DFT results

wurtzite GaN co-doped with Ca (12.5% of cation sites) and Ti (12.5% of cation sites), cell and ions relaxed to zero stress, single Ga36Ca6Ti6N48 SQS cell by r²SCAN+rVV10 -> mean Bader charge of Ga 1.65 e, mean Bader charge of Ti 2.03 e, mean Bader charge of Ca 1.45 e, mean Bader charge of N -1.67 e
gaseous RuH(CH3)CpI(CO) by ωB97X-D3(BJ) -> dipole moment 5.88 D
initially unpassivated silver (100) surface with chlorine adsorbed to an areal density of 0.8 atoms/nm², reaction HCl(g) → Cl(surface) + 1/2 H2(g), 1.33 nm² surface cell by RPBE//r²SCAN+rVV10 (remark: r2SCAN+rVV10 missed its lab check) -> mean reaction energy (from zero up to this coverage) -0.46 eV
the gas-phase dissociative ionization e⁻ + Hdmamp → CH3C(CH2)(CH3)OH + NMe2⁺ + 2 e⁻, parent molecule: 1-dimethylamino-2-methyl-2-propanol by PBE0-D3(BJ)//ωB97X-D3(BJ) (remark: a ground state's spin is unsure; the ion is taken intact, though it has a lower isomer) -> thermochemical threshold energy at 0 K 11.89 eV
one F atom adsorbed on clean p(2×2)-reconstructed Si(100) with asymmetric dimers by rev-vdW-DF2 (remark: not checked against measurements) -> adsorption energy from the free atom (negative if bound) -5.593 eV
reactant complex of the gas-phase oxidative addition Ru(CH3)Cp(CO) + SiH2Cl2 → Ru(SiH2Cl)(CH3)CpCl(CO), spin-zero state by ωB97M-V//ωB97X-D3(BJ) (remark: not checked against measurements) -> enthalpy at 298 K relative to the separated reactants -176.4 kJ/mol
gas-phase negative ion formation via e⁻ + YCl2Br → YClBr⁻ + Cl by ωB97M-V//ωB97X-D3(BJ) (remark: not checked against measurements) -> thermochemical threshold energy at 0 K 3.71 eV
W (Im-3m), Mg on W's site at the coherent twin boundary on (112) by r²SCAN (remark: not checked against measurements; the reference site may not be converged) -> segregation energy (on the site nearest the fault plane, negative if bound) 0.054 eV, segregation energy (on the lowest site near the fault, negative if bound) -0.166 eV
bare MgO(100), surface Mg atom (bonded to 5 O, and to F of the adsorbate; level with the adsorbate-free surface's top heavy atom; one of 4 alike) beside intact adsorbed SiF4, coverage 0.71 per nm² by PBEsol ΔSCF on r²SCAN+rVV10 geometries (remark: its lab check passed, but had no case like this; its calibration, in a metal, may not carry over) -> core-level Mg 2p3/2 binding energy (from the vacuum level of the adsorbate-free surface, calibrated to one measured line) 53.96 eV
amorphous InGaZnO4 generated with a cooling rate of 3 K/ps, Ga atom (bonded to 4 O at 1.81 to 1.92 Å) (the lower in coupling of 2 such), defect-free, melt-quenched sample 2 by r²SCAN with semicore states (remark: such values missed their lab check; a learned potential made the glass) -> quadrupole coupling C_Q of ⁷¹Ga -17.6 MHz
the second intermediate in the aqueous cleavage of the Si-O bond of Si(OH)3-OSn(OH)3 (a cluster model of a silicate of Sn) by HF with H3O⁺, 3 further explicit waters, etchant at 1 mol/L, its parts already together, associative path; at this point: adduct by B3LYP-D4/C-PCM -> Si-O distance (bond to the leaving group) 1.837 Å, Si-F distance (new bond) 1.702 Å, angle between the new bond and the bond to the leaving group 180 degrees
germanium–hydrogen bond cleavage in Ge(OH)3-H by HF under aqueous conditions, 3 additional explicit waters, etchant concentration 1 mol/L, associative mechanism, alternative to the lowest-energy path located by PBE0-D3(BJ)/SMD//B3LYP-D4 (remark: this method missed its lab check; ωB97M-V's barriers for Ge and SiGe are far above those from measured etch rates) -> Gibbs energy barrier at 25 °C (largest rise from the reactants or any minimum reached first) 122.0 kJ/mol
gas-phase reaction AuCl(NMe3) → AuCl + NMe3 by r²SCAN-D4//PBE0-D3(BJ) (remark: this method missed its lab check) -> bond dissociation enthalpy at 298 K 213.9 kJ/mol
α-cristobalite SiO2(101) with 2.4 OSiMe3 and 2.4 OH per nm², O atom (in CO2; bonded to C, and to Si of the surface; accepting an H bond from O) of reacted CO2 (turned into C2H3O2 (with CH3 from the slab, on Si)), coverage 0.61 per nm² by PBEsol ΔSCF on r²SCAN+rVV10 geometries (remark: its lab check passed, but had no case like this; one of several forms of this termination; other products may be lower) -> core-level O 1s binding energy (from the vacuum level of the adsorbate-free surface, calibrated to one measured line) 538.04 eV, core-level O 1s binding-energy shift (relative to the substrate's own line) 0.82 eV
Mo adatom at a close-packed step on Mo(110) with Si at alternate step-edge sites by transition-state theory on r²SCAN+rVV10 (remark: this method missed its lab check on barriers; the adatom is metastable, as it's lower once it enters or rearranges the surface; the slab's magnetism may be an artefact; the added element's arrangement is assumed) -> rate per path of hopping along the step's foot (25 °C) 0.86 s⁻¹, rate per path of hopping along the step's foot (100 °C) 280 s⁻¹, rate per path of hopping along the step's foot (250 °C) 200000 s⁻¹, rate per path of hopping along the step's foot (400 °C) 7.9e+06 s⁻¹
gaseous YCl by r²SCAN-D4//PBE0-D3(BJ) -> energy of the triplet relative to the singlet 24.7 kJ/mol